Simulation summary

According to DFT-PBEsol, tetragonal Hf₄Sn₂SiGeO₁₆ [P-4m2, No. 115] (remark: doubtful: the cell and its end members may not have kept one structure) has a mixing enthalpy with respect to I-4m2 Hf₂SnSiO₈ and I-4m2 Hf₂SnGeO₈ of 1.050 meV/atom.